## Cu3La4Ge (Pmm2, #25), +2.4% biaxial strain in the (001) plane, other dimensions held
PET-MAD-S 1.6 (machine-learned potential) results
remark: without LO-TO splitting
maximum zone-center phonon frequency (no LO-TO splitting): 154 cm^-1

## AlZn2Au3 (Cmmm, #65), at 2.5 GPa
PET-OMat-S (machine-learned potential) results
remark: without LO-TO splitting
maximum zone-center phonon frequency (no LO-TO splitting): 252 cm^-1

## CaRbSbCl6 (P312, #149)
MACE-MPA-0+D3(BJ) (machine-learned potential) results
remark: without LO-TO splitting
maximum zone-center phonon frequency (no LO-TO splitting): 252 cm^-1

## CdLi2GeSe2Te2 (Fmm2, #42), +2% biaxial strain in the (010) plane, other dimensions held
DFT-r2SCAN results
remark: without LO-TO splitting
maximum zone-center phonon frequency (no LO-TO splitting): 330 cm^-1